Simulation summary

VSi2 [P6222], randomly placed V vacancies, 5.8 per 100 lattice sites, or 17% of the V sites
functional: DFT-PBEsol
shortest distance from V to the nearest V: 3.02 Å
shortest distance from V to the nearest Si: 2.39 Å
shortest distance from Si to the nearest Si: 2.38 Å